Computed values

crystal; symmetry; system; theory; result
cubic ordered Al0.75In0.25P; P-43m, no. 215; biaxially strained by -0.5% in the (001) plane; DFT-PBEsol; "hole effective mass (harmonic mean over directions) 0.356 m₀; elastic strain energy 0.411 meV per atom; average in-plane stress (tensile positive) -0.589 GPa"
NaCl-type SrS; -; biaxially strained by +2.4% in the (110) plane; PBE+D3; "elastic strain energy 9.635 meV per atom; average in-plane stress (tensile positive) 2.252 GPa"